Formula, Space group, System, experimental value, Theory, Remark, Result
InGaSe2, R3m, "two-dimensional structure, 1 monolayer", -, PBE+D3(BJ), -, calculated bandgap 1.60 eV
tungsten disulfide (WS2), -, "neutral missing tungsten atom in a sheet, W-rich limit, 36-atom supercell", -, DFT-LDA, doubtful: it includes the strain energy of another functional's geometry, formation energy E_f 7.15 eV
Cs2PbGeI6, Pmc2_1, -, -, SevenNet-0 (machine-learned potential), -, highest Gamma-point phonon wavenumber of the calculated cell 134.4 1/cm
TiTaCN (11-20), R3m, slab thickness = 9.2 Å, -, PET-MAD-S 1.6 (machine-learned potential), -, surface energy per unit area 3.30 J/m^2
InGaAsSb, Pmm2, "lead at the gallium position, 1 in every 8 substituted", -, DFT (PBE), -, calculated occupied-unoccupied gap 0.000 eV
ZrReSi, P-62m, "(10-10) surface, 6.0 Å film", -, DFT (PBEsol), -, average DOS within approximately ±0.2 eV of the Fermi level 0.685 states/eV per atom
LiGaSSe, Pmn21, "As substituting for Se, 12.5% As", -, DFT (PBEsol), -, largest atomic spin magnetic moment 0.251 μ_B
wurtzite ZnTe, P63mc, "(11-20) surface, 8.7 Å film", ZnTe (F-43m): electron affinity = 3.5 eV (300 K), DFT-LDA, -, electron affinity χ 3.70 eV
Nb4TaC2N3, Pm, -, -, DFT (r2SCAN), doubtful: it includes the strain energy of another functional's geometry, ΔHf -0.96 eV/atom
Ru3Ga (0001), P6_3/mmc, slab thickness = 6.5 Å, -, DFT (PBEsol), -, surface energy per unit area 1.90 J/m^2
clinosafflorite (cobalt diarsenide), -, "(010) slab, slab thickness = 8.7 Å", -, r2SCAN+rVV10, -, work function φ 5.03 eV
ZrO2, P42/nmc, "Sb substituting for Zr, 1 in 8", -, DFT (PBE), doubtful, substitution energy E_sub 7.57 eV